the magnesium bismuth nitride Mg3BiN (P63/mmc, #194) was studied in r2SCAN+rVV10, where its net magnetization equals 0.00 μB per atom.
Within hybrid DFT (HSE06), Ca3Al2N4 (C2/c) is found to have a net magnetization of 0.00 μB per atom.
Within r2SCAN+rVV10, the copper aluminum telluride CuAlTe2 (P-4m2, #115) is found to have a net magnetization of 0.00 μB per atom.
the scandium sulfide Sc3S4 (Cmmm, #65) was studied in r2SCAN+rVV10, where its net magnetization equals 0.00 μB per atom.
the tantalum silicide TaSi2 (Fddd, #70) was studied in DFT (r2SCAN), where its net magnetization equals 0.00 μB per atom.
Within HSE06+D3, CsAg2As (I41/amd) is found to have a net magnetization of 0.00 μB per atom.
Within r2SCAN+rVV10, CuSbTe2 (R-3m, #166) is found to have a net magnetization of 0.00 μB per atom.
Within HSE06+D3, Cs2LiBi intermetallic (P63/mmc, #194) is found to have a net magnetization of 0.00 μB per atom.
Within DFT (r2SCAN), DyLu3Hg4 intermetallic (Im-3m, #229) (remark: 4f moments left out) is found to have a net magnetization of 0.00 μB per atom.
the lead copper tungsten oxide PbCu2WO6 (Pbca, #61) was studied in r2SCAN+U, where its net magnetization equals 0.00 μB per atom.
Within DFT (r2SCAN), Heusler LuNi2Sn is found to have a net magnetization of 0.00 μB per atom.
HfSeS2 (P21/m, #11) was studied in r2SCAN+rVV10, where its net magnetization equals 0.00 μB per atom.